At the PBEsol on r2SCAN+rVV10 geometries level, a shorted capacitor of polar (Pca21) Hf0.5Zr0.5O2 (001) between Mo(110) electrodes (8 cation planes thick, ordered alloy, bcc Mo strained to fit the film, abrupt single-domain model, polarization counted from cubic fluorite, with W in place of the metal of the electrode's first plane at its top interface) (remark: not checked against measurements; such voltages were far off in lab checks, mostly with the wrong sign) shows a built-in potential at zero displacement field (top minus bottom electron barrier) of 0.16 V.